Calculated properties

ωB97M-V//ωB97X-D3(BJ) gives the gas-phase dissociation AlCl2(StBu)⁻ → AlCl2 + StBu⁻ (remark: not checked against measurements) an energy of dissociation at 0 K of 2.79 eV.
ωB97M-V//ωB97X-D3(BJ) gives anion dissociation (MoCl2(CO)2⁻ → MoCl(CO)2 + Cl⁻, gas phase) (remark: not checked against measurements; a ground state's spin is unsure) an energy of dissociation at 0 K of 3.14 eV.
ωB97M-V//ωB97X-D3(BJ) predicts that the gas-phase dissociation Zn(NEt2)2⁺ → Zn(NEt2)⁺ + NEt2 (remark: not checked against measurements) has an energy of dissociation at 0 K of 3.11 eV.
ωB97M-V//ωB97X-D3(BJ) predicts that the gas-phase dissociation Rh(C4H6)⁻ → Rh⁻ + 1,3-C4H6 (ligand: butadiene) (remark: not checked against measurements; a ground state's spin is unsure; an atom's spin-orbit lowering may be too small) has an energy of dissociation at 0 K of 1.48 eV.
ωB97M-V//ωB97X-D3(BJ) predicts that the gas-phase dissociation SiF3(dmp)⁺ (rearranged) → SiF3⁺ + dmp (dmp: 3-dimethylaminopropyl) (remark: not checked against measurements) has an energy of dissociation at 0 K of 5.59 eV.
ωB97M-V//ωB97X-D3(BJ) gives Cl⁺ elimination from ZrCl3(O2CH)⁺ in vacuum to yield ZrCl2(O2CH) (remark: not checked against measurements) an energy of dissociation at 0 K of 7.07 eV.
ωB97M-V//ωB97X-D3(BJ) gives the gas-phase dissociation InMe2(CF3)⁻ → InMe2⁻ + CF3 (remark: not checked against measurements) an energy of dissociation at 0 K of 2.59 eV.
ωB97M-V//ωB97X-D3(BJ) predicts that the gas-phase dissociation CuCp(py)⁻ → Cu(py)⁻ (as loosely held pieces) + Cp (py: pyridine) (remark: not checked against measurements) has an energy of dissociation at 0 K of 2.97 eV.